Simulation summary

zinc-blende CdTe (F-43m), (110) surface, 7.0 Å film by MACE-MPA-0+D3(BJ) (machine-learned potential) -> surface formation energy 0.34 J/m²
cadmium zinc sulfide CdZnS2 (No. 160), (11-20) facet, t_film = 7.9 Å by DFT-LDA -> surface formation energy 0.49 J/m²
(110) Co surface (No. 225), t_film = 20.0 Å by EAM (force field) -> surface formation energy 2.60 J/m²; vs experiment: Co (Fm-3m): mean surface energy 2.282 J/m² (high temperature, near melting point)
(110) Sn2S3Te surface (No. 44), t_film = 5.4 Å by GGA-PBE -> surface formation energy 0.21 J/m²